Computed values

At the sX-LDA level, tetragonal silicon disulfide (space group I-42d) ((100) biaxial strain, ε = -0.8%) shows a computed band gap of 3.7 eV.